DFT results

Calculations on SnCuO2 (P4mm) with DFT-LDA (remark: doubtful: it relaxed to a cell whose proportions differ from the given one's by over 8%) yield a DOS near EF (about ±0.2 eV) of 0.463 states/eV per atom and a mean carrier speed at the Fermi energy of 3.392 10⁵ m/s. With DFT (PBE), we obtain for ordered Sn0.125Ge0.625Si0.25 (R3m) (+1.5% biaxial strain in the (0001) plane) a DOS near EF (about ±0.2 eV) of 0.046 states/eV per atom, a strain energy of 4.541 meV atom⁻¹ and an average in-plane stress (σxx + σyy)/2 (tensile > 0) of 2.026 GPa. Calculations on TiMo (Pm-3m) (on the lattice of WMo) with DFT (PBE) yield a DOS near EF (about ±0.2 eV) of 1.796 states/eV per atom, a mean carrier speed at the Fermi energy of 4.058 10⁵ m/s, a ħω_p (directional average) of 8.277 eV and a direction-averaged resistivity scaling figure of merit (ρ0λ) of 3.725 10⁻¹⁶ Ω m². With DFT (PBE), we obtain for a 2D form of MoSnSe4 a DOS near EF (about ±0.2 eV) of 0.557 states/eV per atom. Calculations on V2MoRu3Si3 (Amm2) with DFT (PBEsol) yield a DOS near EF (about ±0.2 eV) of 0.994 states/eV per atom. Calculations on InTlBi2 (P3m1) with RPBE yield a DOS near EF (about ±0.2 eV) of 0.078 states/eV per atom. With DFT (PBEsol), we obtain for HfCoB2 (I-4m2) a DOS near EF (about ±0.2 eV) of 0.699 states/eV per atom. Calculations on hexagonal close-packed columbium with DFT (PBE) yield a DOS near EF (about ±0.2 eV) of 1.409 states/eV per atom. With PW91, we obtain for Ag5InSnSb (Pmm2) (+1.5% biaxial strain in the (001) plane) a DOS near EF (about ±0.2 eV) of 0.321 states/eV per atom, a strain energy of 1.226 meV atom⁻¹ and an average in-plane stress (σxx + σyy)/2 (tensile > 0) of 0.761 GPa. Calculations on CrNiAs (P-62m) (-3.6% biaxial strain in the (0001) plane, other dimensions held) with DFT (PBE) (remark: doubtful) yield a DOS near EF (about ±0.2 eV) of 0.583 states/eV per atom, a spin polarization around the Fermi energy of 45.81 % and a strain energy of 34.57 meV atom⁻¹. With DFT-LDA, we obtain for ordered Hf0.5Zr0.5Si (P21/m) (+0.5% biaxial strain in the (001) plane) a DOS near EF (about ±0.2 eV) of 0.246 states/eV per atom. With DFT (PBE), we obtain for NaCuAlS3 (Imm2) a DOS near EF (about ±0.2 eV) of 0.298 states/eV per atom. With DFT (PBE), we obtain for Bi3GaBr3 (Pm-3m) a DOS near EF (about ±0.2 eV) of 0.433 states/eV per atom, an isotropic shear modulus μ (Hill approximation) of 9.01 GPa, an isotropic Young's modulus in the Voigt–Reuss–Hill (VRH) scheme of 25.02 GPa, an elastic modulus C11 of 82.22 GPa, an elastic modulus C12 of 14.96 GPa and an elastic modulus C44 of 2.07 GPa. With DFT (PBE), we obtain for TlGaBi2 (P4/mmm) (remark: doubtful: the k-mesh, or the interpolation on it, may be too coarse) a DOS near EF (about ±0.2 eV) of 0.479 states/eV per atom and a mean carrier speed at the Fermi energy of 6.984 10⁵ m/s. Calculations on BaCd2Sb2 (P-3m1) with DFT (PBEsol) (remark: doubtful) yield a DOS near EF (about ±0.2 eV) of 0.047 states/eV per atom. Calculations on Ag2CuSn (C2/m) (at 0.5 GPa) with DFT (PBEsol) yield a DOS near EF (about ±0.2 eV) of 0.265 states/eV per atom and a mean carrier speed at the Fermi energy of 9.753 10⁵ m/s. Calculations on Nb2S5 (I4/mmm) with DFT (PBE) yield a DOS near EF (about ±0.2 eV) of 0.444 states/eV per atom. Calculations on TaGeSi (I4mm) with DFT (PBE) yield a DOS near EF (about ±0.2 eV) of 0.284 states/eV per atom and a mean carrier speed at the Fermi energy of 7.553 10⁵ m/s. With DFT (PBEsol), we obtain for Ni6TlAlN2 (P4/mmm) (+0.75% biaxial strain in the (001) plane) a DOS near EF (about ±0.2 eV) of 0.556 states/eV per atom, a strain energy of 1.173 meV atom⁻¹ and an average in-plane stress (σxx + σyy)/2 (tensile > 0) of 2.303 GPa. With r2SCAN meta-GGA, we obtain for LaRu2P2 (I4/mmm) a DOS near EF (about ±0.2 eV) of 0.509 states/eV per atom. With DFT (PBE), we obtain for Pd5CaSe (P4/mmm) a DOS near EF (about ±0.2 eV) of 0.370 states/eV per atom. With r2SCAN meta-GGA, we obtain for TaVRe2 (P2/m) a DOS near EF (about ±0.2 eV) of 0.519 states/eV per atom and a mean carrier speed at the Fermi energy of 5.792 10⁵ m/s. Calculations on Ag2Cl (P-3m1) with PW91 yield a DOS near EF (about ±0.2 eV) of 0.160 states/eV per atom and a mean carrier speed at the Fermi energy of 9.226 10⁵ m/s. With r2SCAN meta-GGA, we obtain for ScMgGe (P63/mmc) a DOS near EF (about ±0.2 eV) of 0.373 states/eV per atom. Calculations on ordered NiGe0.5Si0.5 (P21/m) (at 5 GPa) with DFT (PBEsol) yield a DOS near EF (about ±0.2 eV) of 0.275 states/eV per atom. With DFT-LDA, we obtain for TiSnS4 (P2/m) (at 4 GPa) a DOS near EF (about ±0.2 eV) of 0.186 states/eV per atom. With optB88-vdW, we obtain for WVC2 (Pmm2) (+3% biaxial strain in the (001) plane) a DOS near EF (about ±0.2 eV) of 0.765 states/eV per atom, a mean carrier speed at the Fermi energy of 2.925 10⁵ m/s, a strain energy of 36.47 meV atom⁻¹ and an average in-plane stress (σxx + σyy)/2 (tensile > 0) of 18.49 GPa. With LAK, we obtain for Ta3Si (Pm-3n) (on the lattice of V3Si) a DOS near EF (about ±0.2 eV) of 0.648 states/eV per atom. Calculations on NbSiC2 (R3m) (+2.25% shear strain between [1-100] and [11-20]) with DFT (PBEsol) yield a DOS near EF (about ±0.2 eV) of 0.463 states/eV per atom and a mean carrier speed at the Fermi energy of 3.363 10⁵ m/s. Measurements on unstrained MnPt3 (Cu3Au type, Pm-3m) find an ordered moment of 3.6 μB (for Mn, 77 K, neutron diffraction and magnetization). Calculations on MnPt3 (Pm-3m) (on the lattice of MnCo3) with DFT (PBE) yield a DOS near EF (about ±0.2 eV) of 0.890 states/eV per atom, a spin polarization around the Fermi energy of 23.74 % and a highest spin moment of any atom of 2.678 μ_B. With DFT (PBE), we obtain for WMn2Sn (Fm-3m) (remark: doubtful) a DOS near EF (about ±0.2 eV) of 0.310 states/eV per atom. With SCAN, we obtain for KLaFeTaO6 (F-43m) (remark: doubtful: the cells may be in different spin or electronic states, so their differences needn't come from the stated change) a DOS near EF (about ±0.2 eV) of 0.636 states/eV per atom, a spin polarization around the Fermi energy of -44.45 % and a highest spin moment of any atom of 1.934 μ_B.